First-principles data

According to HSE06-D3(BJ)//r2SCAN+rVV10, the reaction O-AlMe2* + NH3 → O-AlMe(NH2)* + CH4 (co-reactant's ligand exchange; following O-H* + AlMe3 → O-AlMe2* + CH4; the grafted Al is bonded to one O and one OH of the surface) on alpha-cristobalite SiO2 (101) surface, single silanol coverage 4.9 /nm² (1.63 nm² cell) (remark: r2SCAN+rVV10 missed its lab check on barriers) has an activation energy from the adsorbed state of 0.94 eV, an ETS relative to separated reactants of -0.10 eV and a reverse barrier height with respect to the products in their adsorbed state of 0.49 eV.

According to HSE06-D3(BJ)//r2SCAN+rVV10, the etch step (*Si)2(*SiCl)Si• + IF5(g) → (*Si)2(*SiCl)SiF + IF4(g) (the dangling bond taking F from IF5) on Si(100) 2×1 with both atoms of every dimer bearing one Cl (1.18 nm² cell) (remark: this method missed its lab check on barriers; semilocal DFT tends to lower or remove radicals' barriers) has an activation energy from the adsorbed state of 0.18 eV and a transition state energy with respect to the separated reactants of -0.11 eV.

According to HSE06-D3(BJ)//r2SCAN+rVV10, the reaction SiH3(g) + Cl* → SiH3Cl(g) (abstraction by a radical) at a surface Ge atom next to Ge on Cl-terminated Si(001)-(2×1) (2.36 nm² cell) (remark: r2SCAN+rVV10 missed its lab check on barriers; a barrierless path may exist) has an activation energy from the adsorbed state of 0.00 eV, an ETS relative to separated reactants of -0.19 eV, a reverse barrier height with respect to the products in their adsorbed state of 1.16 eV and a maximum uphill energy along the full pathway through desorption, from any state to any later one of 0.33 eV.

At the rev-vdW-DF2//r2SCAN+rVV10 level, the etch step (*Ge)2(*GeH)GeH + HF(g) → (*Ge)2GeHF + *GeH2 (HF breaking the Ge-Ge dimer bond) on Ge(100)-2×1 with the dangling bond of every dimer atom saturated by one H (1.28 nm² cell) (remark: r2SCAN+rVV10 missed its lab check on barriers) shows an activation energy from the adsorbed state of 1.22 eV, a TS energy relative to isolated reactants of 1.07 eV and a reverse barrier of 1.34 eV.

According to optB88-vdW//r2SCAN+rVV10, the reaction O-H* + Mo(NMe2)4 → O-Mo(NMe2)3* + HNMe2 (Mo(NMe2)4 = tetrakis(dimethylamido)molybdenum) at a full inhibitor layer of bis(dimethylamino)dimethylsilane (bound by SiMe2(NMe2)2 + H* → SiC4H12N* + C2H7N; 1.8 per nm²), less one molecule per cell, on amorphous Al2O3 with 7.2 OH/nm² (1.11 nm² cell) (remark: not checked against measurements; an unconfirmed saddle; its electronic state is in doubt; one patch of a glass that a learned potential made; the slab has a lower form) has an activation barrier from the adsorbed state of 0.59 eV.

According to ωB97M-V//r2SCAN+rVV10, the reaction N-H* + SiH2I2 → N-SiH2I* + HI (first ligand exchange) on β-Si3N4(0001) surface with 6.0 NH2/nm² and 6.0 NH/nm² (1.50 nm² cell) (remark: r2SCAN+rVV10 missed its lab check on barriers) has an activation energy from the adsorbed state of 0.24 eV, an ETS relative to separated reactants of -0.45 eV, a reverse barrier height with respect to the products in their adsorbed state of 0.62 eV and a maximum uphill energy along the full pathway through desorption, from any state to any later one of 0.84 eV.